Calculated properties

Q: What does r²SCAN+rVV10 give for the etch step (*Si)2(*SiCl)Si• + FNO(g) → (*Si)2(*SiCl)SiF + NO(g) (the dangling bond taking F from FNO) on Si(100)-(2×1), with one Cl on each dimer atom (1.18 nm² cell)?
A: The length of the new Si-F bond in the product is 1.60 Å.